DFT results

| Compound | System | Theory | Remark | Penetration energy of the molecule through the preadsorbed layer vs. gas phase [eV] |
|---|---|---|---|---|
| H2 adsorbed on the Rh(211) surface precovered with 15.0 × 10^14 H atoms/cm² | 1.07 nm² cell | RPBE//rev-vdW-DF2 | a rough estimate, and no saddle | 0.38 |
| Ni(CH2CHCH2)2 at Ni-terminated Ni2Si(100) (δ phase, b < a < c axis convention) precovered by 6.7 CH3 per nm² | 1.05 nm² cell | r2SCAN+rVV10//rev-vdW-DF2 | a rough estimate, and no saddle; the path's top lies elsewhere | 0.68 |
| AlH(CH3)2 on the Al-terminated RuAl(100) surface with a precoverage of 2.5 EtCp per nm² | 1.61 nm² cell | rev-vdW-DF2 | the search may have missed a lower arrangement of the layer; a rough estimate, and no saddle | 0.34 |
| Al(N(CH3)2)3 adsorbed on Al-terminated θ-CuAl2(001) precovered with 3.8 N(CH3)2 per nm² | 1.83 nm² cell | rev-vdW-DF2 | a rough estimate, and no saddle | 0.36 |
| Si2H6 adsorbed on Si-terminated NbSi2(10-12) precovered with 9.1 Cl per nm² | 1.53 nm² cell | RPBE//rev-vdW-DF2 | the layer has a lower arrangement that the search missed; the search may have missed a lower arrangement of the layer; may include a further rebuilding of the surface; a rough estimate, and no saddle | 2.74 |